Q: What does RPBE//r2SCAN+rVV10 give for the etch reaction GaF3(s) + 2 C2H6(g) → GaF(C2H5)2(g) + 2 HF(g) of bulk crystalline GaF<sub>3</sub> (R-3c) (remark: only r2SCAN+rVV10 has a lab check's verdict)?
A: The ΔE<sub>rxn</sub> per atom removed (overall reaction) is 2.83 eV.

Task: estimate the HSE06-D3(BJ)//r2SCAN+rVV10 result for the reaction Sc* + 3 F* + HBr(g) → Sc vacancy + ScF2Br(g) + HF(g) at a top Sc atom (originally bonded to 6 F) on sixfold-coordinated site on ScF<sub>3</sub>(100) (1.62 nm² cell) (remark: r2SCAN+rVV10 missed its lab check on which materials etch; includes a rearrangement of the surface; the vacancy's form may be peculiar to r2SCAN+rVV10).
Answer: ΔE<sub>rxn</sub> per atom removed (overall reaction) 5.08 eV

Q: What does HSE06-D3(BJ)//r2SCAN+rVV10 give for the reaction Hf* + 4 F* + 2 Ga(NMe2)3(g) → Hf vacancy + HfF2(NMe2)2(g) + 2 GaF(NMe2)2(g) at a top Hf atom (originally bonded to 6 F) on HfF4(-111) (1.78 nm² cell) (remark: r2SCAN+rVV10 missed its lab check on which materials etch)?
A: The ΔE<sub>rxn</sub> per atom removed (overall reaction) is 3.57 eV.

Q: What does r2SCAN+rVV10 give for the reaction Zr* + 4 F* + 2 HI(g) → Zr vacancy + ZrF2I2(g) + 2 HF(g) at a top Zr atom (originally bonded to 6 F) on amorphous ZrF<sub>4</sub> (1.39 nm² cell) (remark: this method missed its lab check on which materials etch; one site of one small amorphous model)?
A: The ΔE<sub>rxn</sub> per atom removed (overall reaction) is 3.58 eV.

Task: estimate the HSE06-D3(BJ)//r2SCAN+rVV10 result for the reaction Hf* + 4 F* + NMe3(g) → Hf vacancy + HfF4(NMe3)(g) at a top Hf atom (originally bonded to 6 F; already out on the surface, 6.3 Å from its lattice site) on fluorinated monoclinic HfO2(-111), with 18.3 F per nm² (in a rebuilt form of the surface, 1.31 nm² cell) (remark: not checked against measurements; the surface has many rebuilt forms, and lower ones may exist; the surface is metastable, as it has a lower form).
Answer: ΔE<sub>rxn</sub> per atom removed (overall reaction) 1.30 eV

Task: estimate the RPBE//r2SCAN+rVV10 result for the reaction Al* + 3 F* + 2 CO(g) → Al vacancy + AlF3(CO)2(g) at a top Al atom (originally bonded to 6 F) on six-coordinate site of α-AlF<sub>3</sub>(01-12) (1.92 nm² cell) (remark: not checked against measurements).
Answer: ΔE<sub>rxn</sub> per atom removed (overall reaction) 2.61 eV

Q: What does HSE06-D3(BJ)//r2SCAN+rVV10 give for the etch reaction LaCl3(s) + 3 HI(g) → LaI3(g) + 3 HCl(g) of bulk LaCl3 (P63/m) (remark: only r2SCAN+rVV10 has a lab check's verdict)?
A: The ΔE<sub>rxn</sub> per atom removed (overall reaction) is 3.61 eV.

Q: What does HSE06-D3(BJ)//r2SCAN+rVV10 give for the reaction Sn* + 4 F* + Htfac(g) → Sn vacancy + SnF3(tfac)(g) + HF(g) (tfac = trifluoroacetylacetonate) at a top Sn atom (originally bonded to 6 F) on SnF<sub>4</sub> (001) surface (1.65 nm² cell) (remark: r2SCAN+rVV10 missed its lab check on which materials etch)?
A: The ΔE<sub>rxn</sub> per atom removed (overall reaction) is 3.76 eV.

Q: What does RPBE//r2SCAN+rVV10 give for the etch reaction 1/2 Al2O3(s) + 3 HCl(g) + 2 THF(g) → AlCl3(THF)2(g) + 1.5 H2O(g) of bulk crystalline Al<sub>2</sub>O<sub>3</sub> (R-3c) (remark: only r2SCAN+rVV10 has a lab check's verdict)?
A: The ΔE<sub>rxn</sub> per atom removed (overall reaction) is -0.63 eV.